DFT results

## intermetallic Co2PtNiAl4 (space group P4/mmm)
DFT (PBEsol) results
second-order elastic constant C33: 230.2 GPa
second-order elastic constant C44: 121.5 GPa

## ruthenium nickel silicide RuNi2Si6 (space group P-3m1)
DFT (PBEsol) results
second-order elastic constant C33: 297.5 GPa
second-order elastic constant C44: 52.79 GPa
Hill-averaged Poisson ratio: 0.352
longitudinal sound speed in the polycrystalline material: 6.673 km/s
polycrystalline transverse sound velocity: 3.193 km/s
Θ_D (elastic): 447.8 K

## intermetallic FeCo2Ni (space group P4/mmm)
DFT (PBEsol) results
second-order elastic constant C33: 289.4 GPa
second-order elastic constant C44: 165.6 GPa
Hill-averaged Poisson ratio: 0.299

## NbSnS3Se (space group P3m1)
PBE+D3(BJ) results
second-order elastic constant C33: 45.15 GPa
second-order elastic constant C44: 13.36 GPa